Calculated properties

olivine-type Ca2S4Sn by r2SCAN -> energy of formation -1.62 eV per atom
intermetallic TaRu4Al3 (#123) by r2SCAN -> energy of formation -0.79 eV per atom
aluminum vanadium oxide Al2VO4 (#74) by r2SCAN -> energy of formation -2.95 eV per atom
diamond-cubic Ge by r2SCAN -> energy of formation 0.00 eV per atom
strontium thorium nitride SrThN2 (#166) by r2SCAN -> energy of formation -1.54 eV per atom
GeO4Th3 (#123) by r2SCAN -> energy of formation -3.31 eV per atom
orthorhombic GaLaO3 (#62) by r2SCAN -> energy of formation -2.97 eV per atom
calcium hafnium nitride CaHf3N4 (#166) by r2SCAN -> energy of formation -1.86 eV per atom